First-principles data

With DFT (r2SCAN), we obtain for TmNi4B (P6/mmm) a density ρ of 9.66 g/cm^3, an E<sub>hull</sub> (compound itself excluded from the hull) of -21 meV atom⁻¹ and a Fermi-level density of states of 0.37 per eV per atom. Calculations on the (11-21) surface of ZrReGe (P-62m) with RPBE yield a RPBE ΔE<sub>ads</sub>(*N) of -1.78 eV. Calculations on LiMgPO4 (Cmcm) with HSE06 with spin-orbit coupling yield a computed band gap E<sub>g</sub> of 7.34 eV. With DFT-PBEsol, we obtain for Pt/Co2/Ir1/Au1 at −2.5% strain an elastic energy E<sub>el</sub> of the magnetic film plus cap of 1.49 J m-2. Calculations on EuCu<sub>4</sub>As<sub>2</sub> (R-3m) with DFT (r2SCAN) yield a computed band gap E<sub>g</sub> of 0.00 eV. Calculations on a 12-monolayer aluminum nitride film sandwiched between TaC and −2%-strained GaN with indium in channel plane 2 with DFT-PBEsol (remark: planes in order from the GaN) yield a sheet density of 20.0 10¹²/cm², a mean barrier height ⟨Φ<sub>B</sub>⟩ of 2.11 eV, a min. buckling of a nitride atomic layer of 0.59 angstrom, a 2DEG depth of 3.61 angstrom and an energy difference between subbands of 1.03 eV. With r2SCAN+rVV10, we obtain for Rb<sub>6</sub>Sr<sub>3</sub>P<sub>4</sub>S<sub>16</sub> (I-4c2) a computed band gap E<sub>g</sub> of 2.91 eV. With r2SCAN+U, we obtain for MoTeO<sub>6</sub> (R-3) a V/N of 12.1 Å³/atom. With DFT (r2SCAN), we obtain for Tb<sub>3</sub>Th<sub>3</sub>Al<sub>12</sub>H (P3m1) (treated as non-magnetic) a V/N of 20.9 Å³/atom. With our DFT code (PBE-D3), we obtain for Ag on B in LAU-type silica with 4 Ge a CO binding energy of 89.9 kJ mol⁻¹, a CO<sub>2</sub> binding energy of 48.3 kJ mol⁻¹, a density ρ of 2.74 g/cm^3 and a limiting pore diameter of 2.5 angstrom. With DFT (r2SCAN), we obtain for ThCuP<sub>2</sub>(102) (P4/nmm) (remark: on (102), with the saddle 0.57 eV below the gas) a NH<sub>3</sub> dissociation barrier starting from the gas-phase molecule at the r2SCAN level of 0.00 eV. Calculations on Ba<sub>3</sub>Ca<sub>2</sub>ThSi<sub>3</sub> (P4/nmm) with DFT-PBE yield a density ρ of 4.49 g/cm^3, an E<sub>hull</sub> (compound itself excluded from the hull) of 77 meV atom⁻¹, an E<sub>coh</sub> of 3.64 eV per atom and a Fermi-level density of states of 0.52 per eV per atom. Calculations on LiAl<sub>3</sub>B<sub>2</sub>O<sub>8</sub> (P2<sub>1</sub>/c) with DFT (r2SCAN) yield a r2SCAN-calculated ε<sub>inf</sub> of 2.95. With DFT (r2SCAN), we obtain for orthorhombic Ni<sub>2</sub>Si(102) (treated as non-magnetic) a work function φ of 4.68 eV. In the lab, Ni2Si (Pnma) shows a work function of 4.94 eV. With vdW-DF3-opt2, we obtain for GeO (Pca2<sub>1</sub>) a ΔE<sub>f</sub> of -1.31 eV per atom. Experiment gives GeO (phase not stated) a formation enthalpy of -261.9 kJ/mol, or -1.357 eV/atom (298 K). With r2SCAN with independent particles and G0W0's gap, where absorption reaches 1 per μm, we obtain for Sr<sub>3</sub>Ca<sub>5</sub>Hf<sub>4</sub>O<sub>16</sub> (C2) (gap: G0W0, wavelength: 589, thickness: 500) (remark: 0.33 eV above the gap) an optical absorption edge taken at α = 1 μm⁻¹ of 6.50 eV. With r2SCAN+rVV10, we obtain for AlB2-type ThNi<sub>2</sub> a density ρ of 10.81 g/cm^3, an E<sub>coh</sub> of 5.74 eV per atom and a Fermi-level density of states of 1.081 per eV per atom. With DFT-PBE, we obtain for TaBeB<sub>4</sub> (P6/mmm) a V/N of 8.4 Å³/atom. Calculations on Ir<sub>2</sub>BeAl(110) (Fm-3m) with DFT (r2SCAN) yield a surface energy γ of 2.66 J m-2. With DFT (r2SCAN), we obtain for Zr<sub>2</sub>SnC MAX phase a density ρ of 7.19 g/cm^3, an E<sub>hull</sub> (compound itself excluded from the hull) of -17 meV atom⁻¹, an E<sub>coh</sub> of 6.44 eV per atom and a Fermi-level density of states of 0.39 per eV per atom. Experimentally, it has a density of 7.2 g/cm³ (theoretical density from lattice parameters). Calculations on RbInW<sub>2</sub>O<sub>8</sub> (P-3m1) with DFT (r2SCAN) yield a ΔE<sub>f</sub> of -2.25 eV per atom. Calculations on Ag<sub>2</sub>SeO<sub>4</sub> (Fddd) with r2SCAN+D4 yield a net spin moment of 0.00 μB per atom. Calculations on NaRu<sub>6</sub>P<sub>4</sub>(10-11) (P-6m2) with PET-MAD (on structures that it relaxed, not DFT) yield a dissociative adsorption barrier of gas-phase N<sub>2</sub> (MLIP, on MLIP-relaxed structures) of 0.36 eV and a dissociation barrier of adsorbed N<sub>2</sub> (MLIP, on MLIP-relaxed structures) of 1.44 eV. Calculations on Rh(HF<sub>2</sub>)<sub>3</sub> (R-3) with r2SCAN+rVV10 yield a computed min. direct gap of 2.83 eV. With r2SCAN+rVV10, we obtain for BaSrTe2 (R-3m) a density ρ of 4.98 g/cm^3, an E<sub>hull</sub> (compound itself excluded from the hull) of 7 meV atom⁻¹ and an E<sub>coh</sub> of 4.36 eV per atom. Calculations on Zn<sub>2</sub>SbI (I-42d) with r2SCAN+D4 yield a V/N of 30.5 Å³/atom. With our DFT code (PBEsol), we obtain for a heavily arsenic-doped surface layer (4×10²⁰ cm⁻³, initially 35 nm deep) in silicon with 4×10¹⁸ cm⁻³ background boron after 0.5 s of diffusion at 1100 °C a drive-in length of 4.28 nm, a sheet resistance R<sub>sq</sub> of 214 Ω/sq, a junction slope of 0.719 nm/decade and an activated dopant concentration at the surface of 14.3 10¹⁹ cm⁻³. With hybrid DFT (HSE06), we obtain for Ta<sub>2</sub>HgC (P6<sub>3</sub>/mmc) a computed band gap E<sub>g</sub> of 0.00 eV. With VASP (mBJ), we obtain for 0.95 µm of AlGaSb2, doped to 1e15 cm⁻³ a reverse breakdown voltage of 24.5 V, a log₁₀ of the tunnelling current density J<sub>t</sub> at the breakdown voltage of -19 A/cm², an electron drift velocity v<sub>n</sub> at electrical breakdown of 0.423 10⁷ cm/s and an electric field F at α<sub>h</sub> = 10⁴ cm⁻¹ of 0.263 MV/cm. Calculations on Ru: the Ru(0001) surface with 3 C and 1 O added, structure 7bca09 with our DFT code (PBEsol) yield an E − E<sub>initial</sub> of -0.28 eV. With VASP (PBEsol), we obtain for MoSe<sub>2</sub> grown at 1100 °C (anion share 0.4) with Sb at a doping level of 10^15.8 cm⁻³ (remark: an upper limit) a log₁₀(compensating charge density/cm⁻³) of 12. Calculations on ZrN/1.8 nm HfO<sub>2</sub>/0.7 nm SiO<sub>2</sub> (O-plane vacancies: 3, contact-plane vacancies: 4, 2nd plane: 2 O) with our DFT code (LDA) yield a gate voltage at threshold of 0.0261 V, a sheet carrier concentration in the channel of 10.7 10¹²/cm², an effective work function φ<sub>eff</sub> of 4.23 eV and an ideal work of separation of 7.58 J m-2.